{"compound": "wurtzite GaN with Be on 12.5% of the cation sites and compensating vacancies on 4.17% of the N sites", "system": "stress-free, one quasi-random Ga42Be6N46 cell", "method": "r²SCAN", "remark": "not checked against measurements", "a-axis lattice constant [Å]": 3.159, "c-axis lattice parameter [Å]": 5.139}
{"compound": "(111) MgO/CaO superlattice in the rock-salt structure", "system": "1 and 1 cation planes in turn, stress-free, space group R-3m, pseudocubic axes a ≤ b ≤ c", "method": "GGA-PBEsol", "remark": "not checked against measurements", "a-axis lattice constant [Å]": 4.499, "cell length b [Å]": 4.499, "c-axis lattice constant [Å]": 4.499, "formula-unit volume [Å3]": 22.76}